Q: What does HSE06@PBE give for ordered Sn0.5Si0.5O2 in Pmn21?
A: The computed smallest direct gap is 3.519 eV.

Q: What does r2SCAN meta-GGA give for Ge2Sb2Te5 in Cm?
A: The shortest distance from Te to its first shell of neighbours is 2.710 Å and the longest distance from Te to its first shell of neighbours is 3.394 Å.

Q: What does vdW-DF-C09 give for KLaZr2O6 in Imm2?
A: The mean electron effective mass is 1.01 electron masses.

Q: What does PET-OMat-S (machine-learned potential) give for RuCo3Si4 in R3?
A: The volume is 11.5 Å³ per atom.

Q: What does r²SCAN+D3(BJ) give for Ga2TeSe in P3m1 (+0.8% biaxial strain in the (0001) plane)?
A: The volume is 27.7 Å³ per atom.

Task: estimate the DFT-LDA result for LaAsO4 in I41/amd (P = 12 GPa).
Answer: lattice constant a 7.099 Å, lattice constant c 6.399 Å, density 5.721 g/cm³, mean distance to the nearest neighbour 1.786 Å and change in volume -7.321 %

Q: What does DFT-LDA give for PbBrI in R3m (+1.2% biaxial strain in the (0001) plane)?
A: The computed band gap is 2.19 eV.

Task: estimate the PET-OMAD-S (machine-learned potential) result for MgCd5Se3Te3 in P3m1 (-1% uniaxial strain along [0001]).
Answer: volume 30.8 Å³ per atom

Q: What does DFT (PBE) give for HfZrCo6B in P4mm (biaxially strained by -3.6% in the (100) plane, cell otherwise fixed)?
A: The mean distance to the nearest neighbour is 2.167 Å, the shortest distance from B to its first shell of neighbours is 1.856 Å and the longest distance from B to its first shell of neighbours is 1.931 Å.

Task: estimate the DFT (PBE) result for ordered Mg0.5Hg0.5Se in R3m (-0.8% biaxial strain parallel to (0001)).
Answer: volume 28.5 Å³ per atom

Q: What does vdW-DF-cx give for SnTe in R-3m (same cell size and shape as GeTe)?
A: The computed band gap is 0.00 eV.
In experiments on unstrained SnTe (NaCl type, Fm-3m), the band gap is 0.18 eV (300 K).

Q: What does DFT (PBE) give for AuCuSn8 in C222 (remark: doubtful)?
A: The density of states within about 0.2 eV of the Fermi level is 0.487 states/eV per atom.